{"formula": "nickel nitride", "sg": "P6_322, no. 182", "case": "(10-10) in-plane biaxial strain of +2.4%", "xc": "BEEF-vdW", "cell volume per atom [Å^3/atom]": 10}
{"formula": "PtRuTiHfSb2", "sg": "Cc, no. 9", "xc": "HSE06", "cell volume per atom [Å^3/atom]": 20}